When a free-standing 2D crystal of PdBr2 (palladium(II) bromide) [R-3m] (2 layers) is calculated with DFT-LDA, the cleaving energy is 0.34 J m⁻². Experiment gives HfO2 (phase not stated) a band gap of 6.0 eV (gate oxide). We ran PW91 on the (100) surface of ferroelectric orthorhombic hafnium oxide (10.6 Å film) and found that its theoretical electronic band gap is 4.12 eV. When the (010) surface of CoNiGe2 [Pmc2_1] (5.9 Å film) is calculated with DFT (PBE), the mean nearest-neighbor separation is 2.310 Å, the z_max − z_min of the slab's atomic positions is 4.501 Å and the minimum nearest-neighbour distance is 2.292 Å. When the (010) surface of Hg2Zn3S4Se [Imm2] (7.9 Å film) is calculated with DFT-LDA, the theoretical lowest direct bandgap is 1.000 eV. We ran DFT (PBE) on a neutral Na vacancy defect (v_{Na}) in NaCuO [I4/mmm] (36-atom cell, from the pure elements) and found that its ΔEf is 2.41 eV. We ran DFT (PBE) on the (110) surface of SnGeSSe [Pmc2_1] (14.6 Å film) (remark: doubtful: it includes the strain energy of another functional's geometry) and found that its surface energy is 0.30 J m⁻². We ran PET-OMAD-S+D3(BJ) (machine-learned potential) on a sheet of HfZrSe4 [C2/m] (2 layers) and found that its cleaving energy is 0.78 J m⁻². We ran vdW-DF-cx on the (010) surface of Ag3In2BiO6 [C2/m] (10.2 Å film) and found that its electron affinity (EA) is 3.49 eV.